{"formula": "MgLa2Pt2Al3", "sg": "Cm, no. 8", "case": "(010) face, 4.3 Å film", "xc": "hybrid DFT (HSE06)", "computed band gap Eg [eV]": 0.00}